Simulation summary

formula & space group & case & functional & remark & result \\
\hline
NH$_{2}$-terminated α-cristobalite SiO$_{2}$(101) (4.9 NH$_{2}$/nm²) & - & reaction N-H* + MoCl5 → N-MoCl4* + HCl, in-plane cell area 1.63 nm² & optB88-vdW//r²SCAN+rVV10 & not checked against measurements; the adsorbed by-product has given its proton to another atom; the slab has a lower form; the surface is metastable, as it has a lower form & adsorbed-product state energy with respect to the isolated reactants -1.31 eV; gaseous product desorption energy 0.83 eV \\
reactant complex of the gas-phase abstraction Ru(C6H6)(chd) + OH → Ru(cyclo[CH2CHCHCHCHCH])(C6H6) + H2O & - & doublet; chd: 1,3-cyclohexadiene & ωB97X-D3(BJ) & - & C-H internuclear distance for the bond broken in going from reactants to products 1.10 Å; Mayer bond index of the C-H bond that the reaction cleaves 0.92; O-H bond distance (bond that forms during the reaction) 2.51 Å; MBO(O–H) for the bond formed during the reaction 0.00 \\
loss of one I atom from adsorbed SiF$_{2}$I to the Co/Si-terminated CoSi(100) surface, leaving SiF$_{2}$* and I* & - & - & rev-vdW-DF2 & - & transition-state Si–I bond length for the bond being broken 4.44 Å; imaginary frequency of the transition state (magnitude, rigid slab) 30 cm-1; net QTAIM charge on the adsorbate in the transition state -0.12 e; zero-point energy contribution to the forward activation barrier -0.01 eV \\
He–Mo pair (neutral atoms, isolated) & - & different orbitals for different spins, lowest state found & scalar-relativistic ωB97M-V & unlike r2SCAN's & N$_{α}$ − N$_{β}$ at R = 1.5 Å 4 \\
Gd-doped monoclinic HfO$_{2}$ (P21/c) with Gd on 6.25% of cation sites and charge-compensating vacancies on 1.56% of O sites & - & relaxed lattice parameters and positions (zero stress), one Hf$_{30}$Gd$_{2}$O$_{63}$ SQS, no configurational averaging & r²SCAN+rVV10 & - & mean static dielectric constant at fixed strain 17.1; lowest principal static dielectric constant at constant strain 14.4; middle eigenvalue of the static dielectric tensor at fixed strain 17.7; maximum principal value of the clamped static dielectric tensor (constant strain) 19.3 \\
orthorhombic Hf$_{0.5}$Zr$_{0.5}$O$_{2}$ sandwiched between W(001) electrodes with 6.0 additional O atoms/nm² & - & added O atom (bonded to 6 W at 1.96 to 2.52 Å; 3.0 Å into the electrode from the electrode's outer plane that the polarization points towards) at interstitial O (3.0 Å into the electrode from the electrode's outer plane that the polarization points towards) in a stack & PBEsol ΔSCF on r²SCAN geometries & atoms' shifts narrowly missed their lab check; one small model of the interface; the stack has a lower, rebuilt form & E$_{B}$(O 1s) relative to E$_{F}$, calibrated to one measured peak 532.65 eV \\
an extra O atom in amorphous Ti35Si22N43 & - & in one cell, at the highest saddle of the easiest endless path, with nearby atoms Si 1.84, Si 1.85, Ti 2.09 Å away, without zero-point energy & RPBE on rescaled r²SCAN geometries & not checked against measurements; for H in metallic glasses such barriers are mostly above the measured ones; a learned potential made the glass & overall activation barrier per atom for permeation from triplet O$_{2}$ in the gas phase -1.24 eV; activation energy of the diffusion coefficient 2.32 eV \\
4H-silicon carbide & - & Zr dopant on a Si site, lowest-energy configuration for each charge state & DD-r²SCAN & not checked against measurements & V$_{rel}$ (q = 0) 10.7 Å^3; formation energy sensitivity to equibiaxial tensile strain in the (001) plane for the defect with charge 0, ∂E$_{form}$/∂ε -336 meV/%; dE_f/dε (uniaxial stress ∥ [100], tensile ε > 0, q = 0) -134 meV/% \\
amorphous Si$_{3}$N$_{4}$ with 4.3 NH$_{2}$ and 4.3 NH per 100 Å² of surface & - & WOCl4 adsorbed, in-plane cell area 1.16 nm² & r²SCAN+rVV10 & includes a surface proton's move; one patch of a glass that a learned potential made; the slab has a lower form & shortest W–N distance between the molecule and the surface (W in the molecule, N in the surface) 1.96 Å; shortest Cl–H distance between the molecule and the surface (Cl in the molecule, H in the surface) 2.08 Å; largest relative W–Cl bond length change (elongation) in the adsorbed molecule 17 %; net Bader charge on the adsorbed molecule -0.49 e \\
Cu–I pair (neutral atoms, isolated) & - & b = 0 trajectory on the lowest electronic state found, as a function of relative translational energy & scalar-relativistic CCSD(T) & not checked against measurements & closest-approach distance at 1 eV 1.785 Å; closest-approach distance at 3 eV 1.709 Å; closest-approach distance at 10 eV 1.552 Å; closest-approach distance at 30 eV 1.346 Å; closest-approach distance at 100 eV 1.095 Å; closest-approach distance at 300 eV 0.875 Å \\
InGaZnO$_{4}$ (IGZO) & P2/m, monoclinic & O interstitial complexed with a Sn dopant on a Ga site, Ga and Zn ordered in rows, charge -1, atom: Zn with 6 O at 1.88 to 2.30 Å, 1.9 Å from the defect & HSE06 ΔSCF on r²SCAN geometries & such values missed their lab check, which had only other elements & Zn 2p core-level shift (CLS) referenced to the ideal bulk crystal -0.88 eV \\
pristine Ru(0001) & - & surface Ru atom (bonded to H and 9 Ru, and to 2 B of the adsorbate; level with the adsorbate-free surface's top heavy atom) beside reacted B2H6 (split into B2H5 (on Ru) and H (on Ru)), coverage = 0.99/nm2 & RPBE ΔSCF on r²SCAN+rVV10 geometries & its lab check passed, but had no case like this; other products may be lower & E$_{B}$(Ru 3d5/2) (E$_{F}$ = 0, calibrated to one experimental line) 279.85 eV; E$_{B}$(Ru 3d5/2) − E$_{B}$(substrate Ru 3d5/2) -0.14 eV \\
RuAl(110)-supported Ir_3 cluster (bare support) & - & lowest-energy structure found, unreacted with the surface & RPBE & the same calculation in r2SCAN+rVV10 missed its lab check & island binding energy per atom with respect to well-separated adatoms (> 0 if bound) 0.42 eV; reaction energy for cluster(N) → cluster(N−1) + isolated adatom, all adsorbed 0.47 eV; E$_{f}$/atom, referenced to the bulk metal 0.80 eV; per-atom atomization energy of the supported cluster, to free atoms and the bare surface 5.73 eV \\
ZnO (space group P63mc) doped with 1.2×10²¹ cm⁻³ Ge (2.78% of the Zn sublattice) & - & periodically repeated neutral dopants, lattice constants fixed at the undoped r2SCAN values, no SOC & LAK on r²SCAN geometries & not checked against measurements & Fermi velocity relative to that of the undoped band, corrected for supercell zone folding 0.99; spectral weight of the unfolded band at the Fermi surface 91 %; site-projected band weight on Ge (Fermi surface) 4.0 %; percentage contribution of the replaced atom to the undoped band at the Fermi level 1.2 % \\
organosilicate glass (SiCOH) with two methyl groups to three Si (modelled as Si27C18O45H54) & - & reaction Si-CH3 + HF → Si-F + CH4 of one molecule with one Si-CH3 bond, at one 1.83 Å bond picked as typical, with the attacked Si bonded to 3 O and 1 C, and the leaving C to 3 H and 1 Si at angles of 110°, 110° and 113° to the bond & r²SCAN on r²SCAN+rVV10 geometries & barely checked against measurements; the glass is a bond-switching model; probably about 0.2 eV too low, to judge by coupled cluster on molecules & saddle-point energy (isolated molecule + pristine glass taken as zero) 1.48 eV; reaction barrier measured from the molecule's most stable state beside the bond 1.87 eV \\
Ag(001)/P4mm-KNbO$_{3}$(001)/Ag(001) junction in short circuit & - & 17 cation planes thick, ending in NbO2, fcc Ag strained to fit the film, abrupt single-domain model, polarity named as it started & r²SCAN+rVV10 & not checked against measurements; the film lost most of its polarization as it relaxed; sensitive to the k-mesh; carriers spilled into the film in r2SCAN+rVV10, so barriers and fields reflect a pinned band edge, not the interface; rough, as the potential in the film isn't linear & electric displacement field at the center of the film 9.4 μC/cm2 \\
NiSi & Pnma & free-standing 0.84 nm thick (001) film, 12 atomic layers, both faces Si-terminated and cut 0.59 Å above the next Ni layer, with 5.9 F atoms/nm² adsorbed in an ordered layer on the top face, 300 K, current along [010] & RPBE on rescaled r²SCAN geometries & not checked against measurements & ballistic conductance per unit width at E − E$_{F}$ = -0.2 eV 6.05 G₀/nm; ballistic conductance per unit width at E − E$_{F}$ = -0.1 eV 6.30 G₀/nm; ballistic conductance per unit width at E − E$_{F}$ = +0.1 eV 6.15 G₀/nm; ballistic conductance per unit width at E − E$_{F}$ = +0.2 eV 6.43 G₀/nm \\
bare W(110) surface & - & tetrakis(dimethylamido)hafnium adsorbed on a full inhibitor layer of 1,3-diisopropylimidazol-2-ylidene (bound by IiPr → C9H15N2* + ½ H2; 1.3 per nm²), less one molecule per cell,, in-plane cell area 1.48 nm² & r²SCAN+rVV10 & not checked against measurements & molecular adsorption energy (negative if bound) -2.89 eV \\
gas-phase reaction Mo(OtBu)6 + H2O → Mo(OH)(OtBu)5 + tBuOH & - & - & transition-state theory on ωB97M(2)//PBE0-D3(BJ) & not checked against measurements; the barrier from the reactants' complex may be much higher & log10(k′/s⁻¹), with k′ the pseudo-first-order rate constant at 100 Pa co-reactant and 200 °C -16.1; log10(k′/s⁻¹), with k′ the pseudo-first-order rate constant at 100 Pa co-reactant and 300 °C -13.1; log10(k′/s⁻¹), with k′ the pseudo-first-order rate constant at 100 Pa co-reactant and 400 °C -10.9 \\
F(ads) on bare Nb(110), atomic adsorption & - & adsorbate loading of 0.81 per nm² & r²SCAN+rVV10 & this method missed its lab check & binding energy to the surface (negative if bound) -5.91 eV; E$_{ads}$ (vs. ½ F$_{2}$) -5.05 eV \\
pristine Rh(111) & - & C atom (in C4H4S; bonded to H, C and S, and to Rh of the surface) of reacted thiophene (rearranged), coverage = 1.01/nm2 & r²SCAN ΔSCF on r²SCAN+rVV10 geometries & not checked against measurements; other products may be lower & core-level C 1s binding-energy shift (relative to C bonded to H, C and S in gaseous thiophene, after adding the adsorbate-free surface's work function) -1.50 eV; initial-state part of the C 1s shift (relative to C bonded to H, C and S in gaseous thiophene, after adding the adsorbate-free surface's work function) 1.50 eV; final-state (screening) part of the C 1s shift (relative to C bonded to H, C and S in gaseous thiophene, after adding the adsorbate-free surface's work function) -3.00 eV \\
P21/c monoclinic phase of ZrO$_{2}$ with Ge dopants occupying 6.25% of cation sites & - & relaxed lattice parameters and positions (zero stress), one Zr$_{30}$Ge$_{2}$O$_{64}$ SQS, no configurational averaging & DFT (PBEsol) & not checked against measurements & min(a$_{pc}$, b$_{pc}$, c$_{pc}$) 5.115 Å; intermediate edge length of the pseudocubic cell 5.157 Å; longest pseudocubic lattice constant 5.327 Å \\
pristine Mo(110) & - & ordered monolayer of the thiol C12H10S (R-SH → RS* + ½ H2, R = biphenyl-4-yl), molecular coverage 3.58 nm⁻², 1 per periodic cell & optB88-vdW on rev-vdW-DF2 geometries & not checked against measurements; noisy by about 0.05 eV & work function of the bare surface 4.85 eV \\
surface-chlorinated monoclinic HfO$_{2}$($\bar{1}$11) (Cl coverage: 9.2 atoms/nm²) & - & reaction Hf* + 4 Cl* + 2 NMe3(g) → Hf vacancy + HfCl4(NMe3)2(g) at a top Hf atom (originally bonded to 4 O and 3 Cl), 1.31 nm² slab cell & r²SCAN+rVV10 & not checked against measurements; includes the strain of a crowded layer; may include a rearrangement of the surface & total reaction energy per atom removed -0.40 eV \\